First-principles data

Fd-3m Si(110) on P4mm BaTiO3(100) | r2SCAN+rVV10 | work of separation: 1.46 J/m2 | shortest interatomic distance across the interface: 1.65 Å | dipole potential step across the interface: 0.56 eV
P6/mmm YGa2(0001) on C2/m NbSb2(20-1) | r2SCAN+rVV10 | work of separation: 2.47 J/m2 | shortest interatomic distance across the interface: 2.85 Å | Φ(YGa<sub>2</sub>) − Φ(NbSb<sub>2</sub>): -1.30 eV